{"compound": "bare W(110) vs. a-SiO2 (4.1 OH/nm²)", "system": "initial uptake of MoOCl4 after the inhibitor (dimethylamino)trimethylsilane (100 Pa; a full layer wherever it stays), precursor at 10 Pa", "method": "transition-state theory on rev-vdW-DF2//r²SCAN+rVV10 (no better than guessing on published processes)", "remark": "this method missed its lab check on sticking probabilities; first steps on ideal surfaces, not a film's selectivity; one patch of a glass that a learned potential made; the slab has a lower form; this approach missed its lab check on selectivity; uptake on W(110) may be too high", "log10 of the uptake selectivity for W(110) over SiO2 (ratio of rates) at 250 °C": 20.2}